Simulation summary

DFT (PBEsol) run on SrAuBi (F-43m) finished: DOS within ~0.2 eV of E_F = 0.122 states/eV per atom
DFT (PBEsol) run on V4C3 (R-3m, #166), (10-11) surface plane, 10.0 Å film finished: DOS within ~0.2 eV of E_F = 0.574 states/eV per atom